DFT results

compound; case; theory; remark; result
B2H6 adsorbed on bare TiN(111), ending in Ti; coverage 1.08 per nm², reacted: split into 2 × BH2 (on Ti) and 2 × H (on Ti), 4 B-H bonds opened; vdW-DF2; may include a change of the slab's magnetic state; d_min(B_ads-Ti_surf) 2.11 Å
BN on Al-terminated Al3Ti(110); -; rev-vdW-DF2; -; "d_min(B–Ti), adsorbate B to surface Ti 2.22 Å; d_min(B–Al), adsorbate B to surface Al 2.23 Å; d_min(N–Al), adsorbate N to surface Al 1.92 Å; d_min(N–Ti), adsorbate N to surface Ti 2.33 Å; d(B–N) in the adsorbate 1.42 Å"